Computed values

MoTa3Nb2C3 in P3m1, No. 156 by hybrid DFT (HSE06) (remark: doubtful) → density of states within about 0.2 eV of the Fermi energy 0.276 states/eV per atom